Calculated properties

r2SCAN+rVV10 predicts that monoclinic C4H4KN3O5 in #14 has a mean net atomic charge of K from Bader analysis of 0.90 e, a mean net atomic charge of C from Bader analysis of 1.12 e, a mean net atomic charge of O from Bader analysis of -1.25 e, a mean net atomic charge of N from Bader analysis of -0.54 e and a mean net atomic charge of H from Bader analysis of 0.62 e.
r2SCAN gives PuNiGa in P-62m a mean net atomic charge of Pu from Bader analysis of 1.10 e, a mean net atomic charge of Ni from Bader analysis of -0.83 e and a mean net atomic charge of Ga from Bader analysis of -0.27 e.
r2SCAN+U predicts that orthorhombic CuMgO2 in #65 has a mean net atomic charge of Cu from Bader analysis of 0.92 e, a mean net atomic charge of Mg from Bader analysis of 1.75 e and a mean net atomic charge of O from Bader analysis of -1.33 e.
r2SCAN gives Hf2Ni2Cu3 in C2/m a mean net atomic charge of Hf from Bader analysis of 1.60 e, a mean net atomic charge of Ni from Bader analysis of -0.89 e and a mean net atomic charge of Cu from Bader analysis of -0.47 e.
r2SCAN gives orthorhombic Ag2Au6Ge in #65 a mean net atomic charge of Ag from Bader analysis of 0.27 e, a mean net atomic charge of Au from Bader analysis of -0.16 e and a mean net atomic charge of Ge from Bader analysis of 0.39 e.
r2SCAN gives cubic ScNiRuIn in #216 a mean net atomic charge of Sc from Bader analysis of 1.53 e, a mean net atomic charge of Ni from Bader analysis of -0.61 e, a mean net atomic charge of Ru from Bader analysis of -1.13 e and a mean net atomic charge of In from Bader analysis of 0.21 e.
r2SCAN gives MgIrGa2 in P21/c a mean net atomic charge of Mg from Bader analysis of 1.60 e, a mean net atomic charge of Ir from Bader analysis of -2.04 e and a mean net atomic charge of Ga from Bader analysis of 0.22 e.
r2SCAN gives tetragonal Zr2Cu3 in #129 a mean net atomic charge of Zr from Bader analysis of 1.14 e and a mean net atomic charge of Cu from Bader analysis of -0.71 e.
r2SCAN+U predicts that AgNiPd2O6 in C2/m has a mean net atomic charge of Ag from Bader analysis of 0.83 e, a mean net atomic charge of Ni from Bader analysis of 1.43 e, a mean net atomic charge of Pd from Bader analysis of 1.46 e and a mean net atomic charge of O from Bader analysis of -0.86 e.
r2SCAN+rVV10 predicts that orthorhombic Ba2SnS4 in #33 has a mean net atomic charge of Ba from Bader analysis of 1.53 e, a mean net atomic charge of Sn from Bader analysis of 1.58 e and a mean net atomic charge of S from Bader analysis of -1.16 e.
r2SCAN predicts that hexagonal CaYGa4 in #191 has a mean net atomic charge of Ca from Bader analysis of 1.41 e, a mean net atomic charge of Y from Bader analysis of 1.66 e and a mean net atomic charge of Ga from Bader analysis of -0.77 e.
r2SCAN gives cubic La3Pd4Al4 in #217 a mean net atomic charge of La from Bader analysis of 1.46 e, a mean net atomic charge of Pd from Bader analysis of -2.46 e and a mean net atomic charge of Al from Bader analysis of 1.36 e.
r2SCAN gives monoclinic Nb2Ru2BiAs in #6 a mean net atomic charge of Nb from Bader analysis of 1.25 e, a mean net atomic charge of Ru from Bader analysis of -0.90 e, a mean net atomic charge of Bi from Bader analysis of -0.16 e and a mean net atomic charge of As from Bader analysis of -0.54 e.
r2SCAN predicts that rhombohedral Pu2Rh3Ga in #166 has a mean net atomic charge of Pu from Bader analysis of 1.17 e, a mean net atomic charge of Rh from Bader analysis of -0.85 e and a mean net atomic charge of Ga from Bader analysis of 0.20 e.
r2SCAN+rVV10 gives rhombohedral AcMg3Sb3 in #148 a mean net atomic charge of Ac from Bader analysis of 1.79 e, a mean net atomic charge of Mg from Bader analysis of 1.55 e and a mean net atomic charge of Sb from Bader analysis of -2.15 e.
r2SCAN+rVV10 predicts that CrPSe4 in C2/m has a mean net atomic charge of Cr from Bader analysis of 1.24 e, a mean net atomic charge of P from Bader analysis of 0.51 e and a mean net atomic charge of Se from Bader analysis of -0.44 e.